crystal & system & theory & remark & Fermi level above the monoclinic HfO₂ VBM at which charge states +2 and +1 have equal formation energy [eV] & Fermi level above the monoclinic HfO₂ VBM at which charge states +1 and 0 have equal formation energy [eV] \\
\hline
an O vacancy near the interface of monoclinic HfO2(001) on amorphous SiO2 & 0.7 Å into the monoclinic HfO2 from interface 1, at a site bonded to 2 Hf & HISS & one site in one model; the same calculation in HSE06 missed its lab check & 4.47 & 5.15 \\